| crystal | space group | case | functional | remark | result |
|---|---|---|---|---|---|
| HfO2 in the monoclinic P21/c phase with cation-site fractions of 12.5% Al and 6.25% Ge and a compensating O-site vacancy fraction of 3.12% | - | 0 GPa, Hf26Al4Ge2O62 quasirandom supercell, single configuration | hybrid DFT (HSE06) | - | average clamped static dielectric constant 17.8; smallest eigenvalue of the static εr tensor at zero strain change 15.7; intermediate principal value of the clamped static dielectric tensor 18.1; highest principal static k value at fixed strain 19.6 |
| model SiOCH: methylated a-SiO2, 2.8 Si-CH3 nm⁻², 1.4 OH nm⁻² | - | reaction [C4H7O2]* + Ru(EtCp)2 → EtCp* + [C4H7O2]Ru(EtCp) (Ru(EtCp)2 = bis(ethylcyclopentadienyl)ruthenium) at a full inhibitor layer of butanoic acid (bound by nPrCOOH + OH* → C4H7O2* + H2O; 0.7 per nm²), lateral cell area 1.45 nm², under 10 Pa of gas | transition-state theory on optB88-vdW//r2SCAN+rVV10 | not checked against measurements; a higher saddle may lie on the way; from a constrained structure, not a true saddle; one patch of a glass that a learned potential made; the slab may have a lower form; with estimated vibrations | decadic logarithm of the rate coefficient in s⁻¹ for reaction out of the adsorbed state at 250 °C -14.0 |
| O vacancy near the amorphous SiO2/amorphous InGaZnO4 interface (model 2) | - | z = 0.5 Å into amorphous InGaZnO4, with z = 0 at interface 1 | TASK | one site in one model; the glass itself may hold the carrier; includes a wider rearrangement of the stack; a lower structure may be missing; the same calculation in HSE06 missed its lab check | (+2/0) charge transition level above the VBM of amorphous InGaZnO4 1.97 eV |
| monoclinic As2Se3 | P2_1/c | Mo(i) | r2SCAN+rVV10 | the spin is unsure; a lower state may be missing | Mo local moment for q = +2 (PAW sphere) 1.79 Bohr magnetons; Mo local moment for q = +1 (PAW sphere) 0.50 Bohr magnetons; Mo local moment for q = -1 (PAW sphere) 0.84 Bohr magnetons; Mo local moment for q = -2 (PAW sphere) 1.45 Bohr magnetons |
| dimerized Si0.5Ge0.5(100)-2×1 with one H adsorbed at each end of every dimer | - | reaction Si-H* + ZrCl4 → Si-ZrCl3* + HCl (ligand exchange on a hydrogen-ended surface), A = 1.22 nm² per surface cell | ωB97M-V//r2SCAN+rVV10 | not checked against measurements; one random arrangement of the alloy | Ea from the adsorbed state 1.79 eV; transition-state energy relative to the separated reactants 1.17 eV; Ea,rev (from adsorbed products) 0.23 eV; overall barrier height, largest energy difference between any state and a later, higher one, counting desorption 1.96 eV |
| gas-phase dissociative ionization e⁻ + InMe2Cl → InMe2⁺ + Cl + 2 e⁻ | - | - | PBE0-D3(BJ)//ωB97X-D3(BJ) | not checked against measurements | 0 K thermochemical limit for the reaction 10.09 eV |
| surface reaction SiHN(CH3)2_ads → N(CH3)2_ads + SiH_ads at the Co/Si-terminated (100) surface of CoSi | - | - | r2SCAN+rVV10//rev-vdW-DF2 | the same calculation in rev-vdW-DF2 missed its lab check; the slab's lower magnetic state isn't used | activation energy from the adsorbed reactant 1.03 eV |
| aqueous-phase deprotonation [In(C6H5O2)(H2O)5]²⁺ → [In(C6H4O2)(H2O)4]⁺ + H⁺ + H2O | - | ligand, in any protonation state: catecholate | PBE0-D3(BJ)/SMD//B3LYP-D4 with no outer waters and a literature proton hydration energy | the same calculation in ωB97M-V/SMD missed its lab check; the method's mean absolute error on like measurements is 4.1 log units | pKa (25 °C) -2.1 |
| Cu2Al3 | P-3m1 | Cu vacancy | RPBE + defect scattering theory | not checked against measurements | Δρ0,avg/c in the dilute limit 3.64 μΩ cm per at.% |
| cyclo[CH(SiCl3)CHCHCHCH] adsorbed on Ni/Si-terminated NiSi(010) (axes b < a < c) | - | - | detailed balance with unit sticking on RPBE//rev-vdW-DF2 | the same calculation in rev-vdW-DF2 missed its lab check on binding energies | log10(k_des/s⁻¹) at 200 °C 11.8; log10(k_des/s⁻¹) at 300 °C 13.1; log10(k_des/s⁻¹) at 400 °C 14.0 |
| amorphous In-Ga oxide (In:Ga = 1:1) | - | O atom (bonded to 1 In and 2 Ga; 2.76 Å from the defect) at interstitial H (charge -1; as H on metal; nearest metals Ga at 1.5 Å, In at 1.9 Å, In at 3.1 Å, Ga at 3.2 Å and Ga at 3.2 Å) | DFT (r2SCAN) | such values missed their lab check; a learned potential made the glass; usually not the lowest form at this charge | oxygen-17 quadrupolar coupling C_Q 4.80 MHz; asymmetry parameter of the nuclear quadrupole interaction 0.43 |
| a (111) superlattice of perovskite SrTiO3 and LaAlO3 | - | 2 and 2 cation planes in turn, stress-free, space group P1, pseudocubic axes a ≤ b ≤ c | DFT-PBEsol | the same calculation in r2SCAN+rVV10 missed its lab check; functionals give different space groups; the cell is polar, so this may be a frozen ferroelectric's response; omits the quantum motion that keeps real SrTiO3 non-polar | frequency of the a-polarised soft phonon 39 1/cm; soft TO mode frequency for E ∥ b 142 1/cm; ω_soft (E ∥ c) 38 1/cm; fractional soft-mode contribution to ε_ion along a 0.11; soft-mode fraction of the ionic dielectric constant along b 0.22; fraction of the c-axis ionic permittivity due to the soft mode 0.14 |
| Cu2O(100) with 5.6 bridging OH per nm² (a model of copper's native oxide) | - | reaction O-H* + HfCp(OMe)3 → O-Hf(C5H5)(OMe)2* + MeOH (HfCp(OMe)3 = (cyclopentadienyl)trimethoxohafnium), 1.43 nm² cell | r2SCAN+rVV10 | - | partial charge of the reacting H atom at the transition state from Bader analysis 0.61 e; partial charge of the reacting Hf atom at the transition state from Bader analysis 2.55 e |
| amorphous Si3N4 with 4.3 NH2 and 4.3 NH per nm² | - | surface Si atom (bonded to 4 N, and to N of the adsorbate; 1.6 Å below the adsorbate-free surface's top heavy atom) beside the adsorbed product of the step N-H* + Hf(NMe2)4 → N-Hf(NMe2)3* + HNMe2, coverage 0.86 per nm² | PBEsol ΔSCF on r2SCAN+rVV10 geometries | its lab check passed, but had no case like this; one small patch, and a learned potential made the glass; the surface is metastable, as it has a lower form; the product may have lower forms | Si 2p3/2 BE (vs. E_vac of the adsorbate-free surface, one-point calibration to experiment) 105.15 eV; Si 2p3/2 core-level shift with respect to the substrate line 0.04 eV |
| initially unpassivated silver (100) surface with bromine adsorbed to an areal density of 18.1 atoms/nm² | - | reaction HBr(g) → Br(surface) + 1/2 H2(g), surface area of 1.33 nm² per cell | rev-vdW-DF2//r2SCAN+rVV10 | r2SCAN+rVV10 missed its lab check; a rebuilt layer, which a real surface needn't reach | average ΔE of reaction over the coverage range from zero to the present coverage -0.71 eV |
| reaction CuI* → Cu* + I* on Al-terminated θ-CuAl2(001) precovered with 10.9 Al per nm² | - | in-plane cell area 1.46 nm² | optB88-vdW//rev-vdW-DF2 | the same calculation in rev-vdW-DF2 missed its lab check on clean surfaces' barriers; an adsorbed state may be short-lived; it may split as it lands; the saddle has no imaginary mode on a rigid slab | activation energy from the adsorbed reactant 0.20 eV |
| MgO | Fm-3m | Nb on Mg's site | DFT (r2SCAN) | - | Bader charge of the Nb atom in charge state +3 2.85 e; Bader charge of the Nb atom in charge state +2 2.42 e; Bader charge of the Nb atom in charge state +1 1.92 e; Bader charge of the Nb atom in charge state 0 1.37 e |
| isomerization of the cyclic adsorbate cyclo[C(CH2CH3)(O)CHCHCHCH]* to ring-opened CH3CH2C(O)CHCHCHCH* on Rh(111) | - | - | harmonic transition-state theory on RPBE//rev-vdW-DF2 | - | log10 of the forward rate coefficient in s⁻¹ at 200 °C 6.8; log10 of the forward rate coefficient in s⁻¹ at 300 °C 7.9; log10 of the forward rate coefficient in s⁻¹ at 400 °C 8.8; log10 kr (s⁻¹) for the reverse reaction at 300 °C 4.7 |
| amorphous In-Ga-Zn-O (In:Ga:Zn = 1:1:4) | - | O atom (neighbours Zn at 1.99 Å (which has 4 O), Zn at 2.16 Å (5 O), In at 2.21 Å (5 O), In at 2.22 Å (6 O); 2.57 Å from the defect) with the most spin in its sphere at interstitial H (charge 0; as H on metal; nearest metals Zn at 1.7 Å, Zn at 1.7 Å, Zn at 3.3 Å, Ga at 3.4 Å and In at 3.5 Å) | HSE06 on r2SCAN geometries | a learned potential made the glass; the structure isn't a minimum in HSE06; this form is never the stable one in HSE06 | s-orbital spin population in the atom's PAW sphere 0.005 electrons; np↑ − np↓ within the atomic PAW sphere 0.219 electrons |
| m-ZrO2 (-111) slab in vacuum (P21/c, 5 cation layers) | - | oxygen replaced with nitrogen on both faces, 1 × (3 out, 2 in) per face per 44 Å² cell | r2SCAN+rVV10 | not checked against measurements | effective coordination number (ECoN) of cation layer 1, counted from the surface (average of the two surfaces) 5.4; effective coordination number (ECoN) of cation layer 2, counted from the surface (average of the two surfaces) 6.8; effective coordination number (ECoN) of cation layer 3, counted from the surface (average of the two surfaces) 6.7 |
| Σ25 (430)[001] symmetric tilt grain boundary in rock-salt ZrN | - | - | r2SCAN + Landauer transport | this method missed its lab check on pure metals' clean boundaries; may depend on the cell's size; may not be converged | RA 0.688 fΩ m²; electron reflection coefficient R (mean) 43.7 %; Landauer conductance divided by cross-sectional area 0.6358 ×10¹⁵ S/m² |
| amorphous phase of CaMgSi2O6 | - | reaction Si-O + H2O → Si-OH + H-O of one molecule with one Si-O bond, at one 1.61 Å bond between the attacked Si (bonded to 4 O) and the leaving O (bonded to 1 Si and 3 Ca, at 94°, 105° and 136° to the bond), selected for its low transition state | r2SCAN+rVV10 | barely checked against measurements; a learned potential made the glass; other bonds change too; probably about 0.2 eV too low, to judge by coupled cluster on molecules; the search is unsure in glasses with a metal; the highest of 2 saddles; the attacked bond doesn't fully break | TS energy (relative to the isolated molecule and bare glass) 0.16 eV |
| V_O defect in the interface region of Si4O5N2 on Si(001) | - | 4.7 Å from interface 1 in a-Si4O5N2, coordinated by 2 Si | HISS | one site in one model; shallow levels aren't counted; the defect moves or rebonds away from this site; probably a metastable form | equilibrium trap charge state with EF at Ev of Si 2 e |
| t-HfO2:Ni (P42/nmc) with 3.12% Ni on the cation sublattice and 1.56% charge-compensating V_O on the O sublattice | - | 0 GPa, Hf31NiO63 quasirandom supercell, single configuration | DFT (LDA) | not checked against measurements; the tetragonal cell is distorted, and is tetragonal only on average; the cell is held, and may deform if free | one third of the trace of the optical dielectric tensor 5.23 |
| formation of the Ga(PH3)⁺/H⁻ ion pair in electron collisions with free GaH(PH3) molecules | - | - | PBE0-D3(BJ)//ωB97X-D3(BJ) | not checked against measurements | 0 K thermochemical limit for the reaction 7.50 eV |
| CHCHO* → C2H2* + O* on Mo(111) | - | - | RPBE//rev-vdW-DF2 | - | activation energy from the adsorbed reactant 0.96 eV |
| aqueous reaction CH6O6Si4 (SMILES C[Si]12O[SiH]3O[SiH](O[SiH](O3)O1)O2) + H3PO4 → CH9O10PSi4 (SMILES C[Si]1(OP(=O)(O)O)O[SiH]2O[SiH](O)O[SiH](O2)O1) | - | purely implicit solvation in pure water, undissociated molecules at 1 M | ωB97M-V/SMD//B3LYP-D4 | checked against only a few measurements | Gibbs free energy of reaction at 25 °C -47.8 kJ/mol; Eel(products) − Eel(reactants) -97.0 kJ/mol |
| NH2⁺ + MoF4 + 2e⁻ fragmentation channel of gas-phase MoF4(NH2) under electron impact | - | - | CCSD(T)//ωB97X-D3(BJ) | not checked against measurements; some of this molecule's thresholds have a large triples correction | 0 K thermochemical limit for the reaction 14.20 eV |
| wurtzite AlN with Ca on 4.17% of the cation sites and V on 2.08% of the cation sites | - | stress-free, one quasi-random Al45Ca2VN48 cell, uniform polarization reversal through the layered hexagonal structure | DFT (r2SCAN) | the same calculation in r2SCAN+rVV10 missed its lab check; real films switch at far lower fields | forward intrinsic coercive field (maximum-slope estimate from the switching path) 29.6 MV/cm; intrinsic Ec from the steepest slope of the path (backward) 29.6 MV/cm |
| clean (0001) facet of Ru | - | reaction Ru(EtCp)2 → C14H17Ru* + H* (by C-H scission; Ru(EtCp)2 = bis(ethylcyclopentadienyl)ruthenium), A = 1.01 nm² per cell | optB88-vdW//r2SCAN+rVV10 | not checked against measurements | ΔEr for forming the adsorbed products from the non-interacting reactants, with the surface annealed -2.28 eV |
| diamond cubic Si | Fd-3m | interstitial Al, charge +2, spin 1/2, about Td symmetry, nucleus: Si with 4 Si at 2.35 to 2.36 Å, 4.85 Å from the atom with the most spin, mean of 4 alike | r2SCAN on HSE06 geometries | - | spin-up minus spin-down electron count in the atom's Voronoi cell 0.053 electrons |
| the gas-phase dissociative electron attachment e⁻ + Te(NH2)(NEtMe) → Te(NH2) + NEtMe⁻ | - | - | ωB97M-V//ωB97X-D3(BJ) | not checked against measurements | 0 K thermochemical limit for the reaction 1.23 eV |